Calculated properties

crystal & system & theory & remark & forward barrier E$_{a}$,fwd, referenced to the adsorbed reactant [eV] & transition-state energy relative to the gas-phase reactant [eV] \\
\hline
Al–acac bond scission in Al(acac)(CH$_{3}$)$_{2}$* yielding Al(CH$_{3}$)$_{2}$* + acac* on Mo(321) & acac: acetylacetonate & RPBE//rev-vdW-DF2 & the top lies below the separated reactants or products & 0.00 & -1.45 \\